{"formula": "InGaZnO4 (amorphous, low density, 4.75 g/cm³)", "case": "O atom (bonded to 2 Ga and 1 Zn; 3.61 Å from the defect) at an O vacancy holding one H (charge -1; as H on metal; the missing O was bonded to 2 In and 1 Zn; nearest metals In at 2.1 Å, In at 2.1 Å, Zn at 2.2 Å, Zn at 2.7 Å and Zn at 3.6 Å)", "xc": "LAK on r2SCAN geometries", "remark": "such values missed their lab check; a learned potential made the glass; metals trap two of the electrons, and in HSE06 such forms are almost never as stable as charge +1", "quadrupole coupling C_Q of ¹⁷O [MHz]": -4.55}